At the DFT (r2SCAN) level, Bi in Si(001) exposed to Br at Δμ_Br = −0.52 eV shows a surface formation energy of 0.857 J m⁻², a potential at the clearing threshold of -1.07 eV, a mean surface stress of 0.0473 N/m, a distance in μ from phase coexistence of 0.54 eV and a segregation energy (E$_{segr}$) of -2.36 eV.

At the PBE-D4 level, Cd-MOF-74 with Ni substituted at 3 of the six metal sites and F on the linker rings shows a −ΔE$_{ads}$(PH$_3$) of 90.6 kJ/mol, a calculated density of 1.46 g/cm³, a diameter of the largest included sphere (D$_i$) of 11.3 Å and a restricting pore diameter of 10 Å.